Computed values

When BiNa in P4/mmm, tetragonal is calculated with WC, the density of states within about 0.4 eV of the Fermi level is 0.378 states/eV per atom.